Computed values

According to DFT-PBE, Ga3AlP2As2 [Amm2] (+2.4% [010] uniaxial strain) has a theoretical E_g^dir of 0.875 eV.
At the PBE0 level, SnSi5 [P3m1] (ε_biax = -0.5% in the (0001) plane) shows a theoretical E_g^dir of 1.737 eV.
At the HSE06@PBE level, Li3AgC2O6 [C2/m] (at 12 GPa) shows a theoretical E_g^dir of 4.172 eV.
At the DFT (LDA) level, MgZn2S3 [P3m1] (ε_biax = +1% in the (0001) plane) shows a theoretical E_g^dir of 2.242 eV.